compound  space group  method  net spin moment [μB/atom]
Pd8Cr2Ge  Immm  r2SCAN  0.00